optB88-vdW on rev-vdW-DF2 geometries predicts that an ordered monolayer of the phosphonic acid C8H19O3P (R-PO(OH)2 → RPO3H* + ½ H2, R = octyl) on pristine Cu(110) (3.72 molecules/nm², 1 per cell) (remark: not checked against measurements; a thicker slab binds a little more weakly) has an energy of reaction per attached molecule starting from the unfunctionalised substrate and the gas (negative if downhill) of -2.89 eV.
optB88-vdW on rev-vdW-DF2 geometries gives an ordered monolayer of the thiol C8H18S (R-SH → RS* + H*, R = octyl, H* on a surface anion) on bare α-Al2O3(1-102) (2.74 molecules per nm², 2 per cell) (remark: not checked against measurements) an energy of reaction per attached molecule starting from the unfunctionalised substrate and the gas (negative if downhill) of -2.23 eV.
rev-vdW-DF2 predicts that an ordered monolayer of the thiol C6H5F9S (R-SH → RS* + H*, R = 1H,1H,2H,2H-perfluorohexyl, H* on a surface anion) on clean GaN(10$\bar{1}$0) surface (3.04 molecules/nm², 1 per cell) (remark: not checked against measurements) has an energy of reaction per attached molecule starting from the unfunctionalised substrate and the gas (negative if downhill) of -3.12 eV and a ΔE$_{rxn}$ per unit area (vs uncoated surface + gas, negative if exothermic) of -9.5 eV/nm².
BEEF-vdW on rev-vdW-DF2 geometries predicts that an ordered monolayer of the alkyne C14H26 (R-C≡CH → RCC* + ½ H2, R = dodecyl) on bare Rh(111) (4.02 molecules per nm², 1 per cell) (remark: not checked against measurements) has an energy of reaction per attached molecule starting from the unfunctionalised substrate and the gas (negative if downhill) of -2.23 eV and a surface work function prior to functionalisation of 5.36 eV.